{"compound": "NbVMo2", "space_group": "Fm-3m, no. 225", "system": "neutral vanadium antisite on the Nb site, 32-atom cell, from the pure elements", "method": "MACE-MPA-0 (machine-learned potential)", "formation energy E_f [eV]": 0.1}
{"compound": "Cd4Zn4S7Te", "space_group": "Pm", "system": "neutral Te-on-Cd antisite (site 4 of 4), 32-atom cell, from the pure elements", "method": "PBEsol", "formation energy E_f [eV]": 2.9}